## AgZn<sub>4</sub> (space group I4/mmm, no. 139), neutral V<sub>Ag</sub>, 25-atom host supercell, Ag-rich regime
SOGGA results
remark: doubtful: it includes the strain energy of another functional's geometry
formation energy E<sub>f</sub>: 0.83 eV

## Ga4P3As (space group Cc), neutral O interstitial, 32-atom cell, from the pure elements
r²SCAN results
formation energy E<sub>f</sub>: -1.34 eV

## ZnMnAsO (space group P4mm, no. 99), neutral V<sub>O</sub>, 32-atom host supercell, chemical potentials taken from the elemental phases
r2SCAN+rVV10 results
formation energy E<sub>f</sub>: 3.64 eV

## TaRuPtPd (space group Pmmm, no. 47), neutral Ru<sub>Ta</sub>, 32-atom host supercell, chemical potentials taken from the elemental phases
PBEsol results
formation energy E<sub>f</sub>: 3.47 eV

## Ta<sub>3</sub>Mo<sub>2</sub>Cr<sub>3</sub>N<sub>4</sub> (space group P4mm, no. 99), neutral Mo<sub>Cr</sub> (14-fold site), 48-atom host supercell, chemical potentials taken from the elemental phases
r²SCAN results
formation energy E<sub>f</sub>: 0.08 eV

## Si<sub>2</sub>Te<sub>3</sub>, neutral V<sub>Si</sub> (4-fold site) in a sheet, 30-atom host supercell, Si-rich regime
PBEsol results
formation energy E<sub>f</sub>: 0.15 eV

## ordered In<sub>0.6</sub>Ga<sub>0.4</sub>Sb (space group Cm, no. 8), neutral O<sub>i</sub>, 30-atom host supercell, chemical potentials taken from the elemental phases
HSE06 results
remark: doubtful: it includes the strain energy of another functional's geometry
formation energy E<sub>f</sub>: -1.30 eV

## MgScS2 (space group R-3m), neutral S interstitial, 28-atom cell, from the pure elements
GAM results
formation energy E<sub>f</sub>: 1.90 eV

## TiHg<sub>2</sub>Cd (space group P4/mmm, no. 123), neutral Ti<sub>Hg</sub>, 32-atom host supercell, chemical potentials taken from the elemental phases
SOGGA results
remark: doubtful: it includes the strain energy of another functional's geometry
formation energy E<sub>f</sub>: 0.37 eV

## LaCu<sub>2</sub>Al<sub>3</sub> (space group P6/mmm, no. 191), neutral Al<sub>Cu</sub>, 72-atom host supercell, chemical potentials taken from the elemental phases
PBEsol results
formation energy E<sub>f</sub>: 0.54 eV

## W<sub>2</sub>Re<sub>2</sub>SSe<sub>7</sub> (space group P1, no. 1), neutral V<sub>Se</sub> (site 6 of 7), 24-atom host supercell, chemical potentials taken from the elemental phases
r2SCAN+rVV10 results
formation energy E<sub>f</sub>: 2.30 eV

## ZrAuCu4 (space group F-43m), neutral Au vacancy, 24-atom cell, from the pure elements
AM05 results
remark: doubtful: it includes the strain energy of another functional's geometry
formation energy E<sub>f</sub>: 3.58 eV

## SrSc<sub>2</sub>In<sub>3</sub> (space group P4/mmm, no. 123), neutral Sc<sub>Sr</sub>, 24-atom host supercell, chemical potentials taken from the elemental phases
OFR2 results
remark: doubtful: it includes the strain energy of another functional's geometry
formation energy E<sub>f</sub>: 0.67 eV

## Mo<sub>3</sub>VS<sub>4</sub>Te<sub>4</sub> (space group Imm2, no. 44), neutral Vac<sub>S</sub> (next to 2 Mo and 1 V), 24-atom host supercell, chemical potentials taken from the elemental phases
PET-MAD-S 1.6 (machine-learned potential) results
remark: doubtful: it includes the strain energy of another functional's geometry
formation energy E<sub>f</sub>: 3.10 eV

## Sr<sub>3</sub>Pd<sub>2</sub>As<sub>3</sub> (space group P2<sub>1</sub>/m, no. 11), neutral V<sub>Sr</sub> (9-fold site), 32-atom host supercell, chemical potentials taken from the elemental phases
optB88-vdW results
remark: doubtful: it includes the strain energy of another functional's geometry
formation energy E<sub>f</sub>: 3.47 eV

## Ca<sub>2</sub>PtPd<sub>3</sub>Al<sub>4</sub> (space group P-4m2, no. 115), neutral C<sub>i</sub>, 30-atom host supercell, chemical potentials taken from the elemental phases
r²SCAN results
formation energy E<sub>f</sub>: 2.18 eV